Simulation summary

crystal	space group	case	method	remark	m$_e$* [m0]	experiment
fluorite CdF2	Fm-3m	-3% uniaxial strain along [110]	WC	-	0.37	unstrained CdF2 (Fm-3m): electron mass 0.4 m_e
ordered Sn$_{0.125}$Ge$_{0.875}$Se	Cm, monoclinic	(001) biaxial strain, ε = +1.6%	DFT-LDA	doubtful	0.20	-
lithium zinc phosphate (LiZnPO$_4$)	I$\bar{4}$, tetragonal	-	DFT (PBEsol)	-	0.53	-
KBiTi$_2$O$_6$	Fm$\bar{3}$m, cubic	at the lattice parameters of KBiHf$_2$O$_6$	DFT (PBE)	-	0.31	-
YSc$_2$In$_2$N$_5$	R3m, rhombohedral	-	DFT (PBEsol)	-	0.35	-
alpha-cesium lead bromide	-	(001)-plane biaxial strain: +1.5%, cell clamped out of plane	AM05	-	0.22	-
GaAlSeO$_6$	P$\bar{4}$2$_1$m, tetragonal	-	DFT-LDA	-	0.26	-
Li$_2$TiWO$_6$	P4/m, tetragonal	-	DFT (PBEsol)	doubtful	0.48	-
ordered CdS$_{0.5}$Se$_{0.5}$	R3m, rhombohedral	-	optB86b-vdW+U	-	0.07	-
ordered GaSe$_{0.5}$S$_{0.5}$	P$\bar{6}$m2, hexagonal	-	r2SCAN+D3(BJ)	-	0.19	-
CsKMnF$_4$	I4mm, tetragonal	-	r2SCAN meta-GGA	-	0.49	-
Ga$_2$AlP$_3$	Cmc2$_1$, orthorhombic	(100) biaxial strain, ε = +2.4%	revPBE	-	0.35	-
PdPtS$_2$	Pmm2, orthorhombic	-	LAK	doubtful: the gap is so narrow that the bands may be inverted	0.91	-
ScGe$_2$SbTe$_5$	P3m1, trigonal	-	DFT (PBE)	-	0.26	-
MgGeZnO$_3$	P3m1, trigonal	at the lattice parameters of MgCdZnO$_3$	DFT-LDA	-	0.47	-
BaSrHfPbO$_6$	Pmm2, orthorhombic	-	DFT (PBE)	-	0.28	-
orthorhombic zinc germanium nitride	-	under +3% shear between [001] and [010]	DFT (PBE)	-	0.19	-
SnPb$_4$SeTe$_4$	R3m, rhombohedral	-	DFT (PBEsol)	doubtful	0.12	-
laffittite (AgHgAsS$_3$)	-	(001) biaxial strain, ε = -0.5%	PBE+D3(BJ)	-	0.54	-
ordered Ga$_{0.5}$Al$_{0.5}$P$_{0.25}$As$_{0.75}$	Cm, monoclinic	+1% [100] uniaxial strain	DFT (PBE)	-	0.09	-
ordered K$_{0.5}$Cs$_{0.5}$Cl$_{0.5}$I$_{0.5}$	P4/mmm, tetragonal	pressure: 1 GPa	GLLB-SC	-	0.57	-
In$_2$AlP$_2$As	Imm2, orthorhombic	-2% [010] uniaxial strain	DFT (PBE)	-	0.09	-
OsSnSe	Pmn2$_1$, orthorhombic	-	mBJ	-	0.66	-
tungsten trioxide (WO$_3$)	Cmcm, orthorhombic	-	DFT-LDA	doubtful	0.26	WO3 (P21/c): electron mass 0.9 m_e (298 K, approximate value)
ZrSi$_5$N$_8$	I$\bar{4}$, tetragonal	(001) biaxial strain, ε = -1.5%	DFT-LDA	doubtful	0.98	-
ordered Si$_{2.5}$Ge$_{0.5}$N$_4$	Pm, monoclinic	(001) biaxial strain, ε = -0.75%	DFT (PBE)	-	0.47	-
ordered Mg$_{0.25}$Hg$_{0.25}$Zn$_{0.5}$Te	P$\bar{4}$m2, tetragonal	under uniaxial strain of -2.25% in the [100] direction, other dimensions fixed	r2SCAN meta-GGA	-	0.11	-
Sn2OH2	C2/m	+1.5% biaxial strain in the (010) plane	rev-vdW-DF2	-	0.70	-
LuInSi2O7	C2	-	r2SCAN meta-GGA	-	0.45	-
ordered Ga$_{0.625}$Al$_{0.375}$N	Cm, monoclinic	-	GLLB-SC	-	0.24	-
BiCu$_2$InO$_4$	P2/m, monoclinic	-	DFT (PBE)	-	0.57	-
ordered Sn$_{0.25}$Ge$_{0.25}$Si$_{0.5}$O$_2$	Pmmm, orthorhombic	+1% [010] uniaxial strain	AM05	-	0.30	-